First-principles data

DFT-PBEsol run on Ga₄AgCuPt₂ (space group #6) finished: ⟨d_NN⟩ (Cu site, 10-fold coordination) = 2.721 angstrom
optB88-vdW run on Zn₃SbI₃ (space group #6) finished: ΔH_f = -0.6 eV/atom
DFT-r2SCAN run on AlNaS₂ (space group #166), on the lattice of AgAlS2 (remark: doubtful) finished: hole eff. mass (directional harmonic avg.) = 0.805 m_e
MACE-MPA-0 (machine-learned potential) run on Rh5Cu3 (space group Cmmm) finished: lowest Γ-point phonon frequency excluding acoustic modes (imaginary reported as negative) = 82.88 cm-1
DFT-HSE06 run on Pd₃PtMg₂ (space group #65), +2.25% biaxial strain in the (001) plane, other dimensions held finished: calculated band gap = 0.0 eV
rev-vdW-DF2 run on MoVSe₃Te (space group #8) finished: density of states within about 0.2 eV of the Fermi energy = 0.475 states/eV per atom
mBJ run on TiSiC₂ (space group #186), +1.5% uniaxial strain along [11-20] finished: CBM effective mass = 0.82 m_e
GW (G₀W₀@HSE06) run on AlGa₂PAs₂ (space group #44) finished: calculated band gap = 2.3 eV